Computed values

NiPdSi₂ [No. 11] was studied in r2SCAN, where its shear modulus equals 73 GPa and its Young's modulus equals 191 GPa.
Within r2SCAN+rVV10, Cd3Te2Se [Cc] is found to have a formation energy of -0.6 eV per atom.
K₂Zn₅As₄ [No. 63] was studied in HSE06, where its calculated least direct gap equals 1.40 eV and its calculated band gap with spin-orbit coupling equals 1.01 eV.
Within r2SCAN, Nb₆RuZn [No. 123] is found to have a shear modulus of 44 GPa and a Young's modulus of 123 GPa.
Chevrel-phase PrMo₆S₈ was studied in r2SCAN, where its volume equals 19 Å³ per atom.
Within r2SCAN, the (211) surface plane of HfAu₂ [No. 139] is found to have a work function of 4.6 eV.
Within HSE06, hexagonal Bi₂Ge₂Te₅ [No. 164] is found to have a calculated least direct gap of 1.05 eV and a calculated band gap with spin-orbit coupling of 0.13 eV.
NiRh₃B₃ [No. 148] was studied in r2SCAN, where its density equals 9.19 g/cm³, its energy above competing phases equals 45 meV/atom, its cohesive energy equals 5.99 eV/atom and its states at Fermi level equals 0.31 per eV per atom.